Calculated properties

## a-InGaZnO4 cooled at a rate of 270 × 10¹² K/s, In atom (bonded to 6 O; 3.06 Å from the defect) at an O vacancy holding one H (charge +1; as H on metal; the missing O was bonded to 1 In, 1 Ga and 1 Zn; nearest metals Ga at 2.0 Å, In at 2.1 Å, Zn at 2.7 Å, In at 3.1 Å and Ga at 3.4 Å)
LAK on r2SCAN geometries results
remark: such values missed their lab check, which had only other elements; a learned potential made the glass
quadrupole coupling C_Q of ¹¹⁵In: 163 MHz